Simulation summary

When SiF$_2$ at the mono-H-terminated Si(111) surface, one H per topmost Si (molecularly adsorbed at 0.87 per nm²) is calculated with r²SCAN+rVV10, the shortest bond from adsorbate Si to surface H is 2.01 Å and the largest change in Si-F bond length on adsorption is 0.015 Å.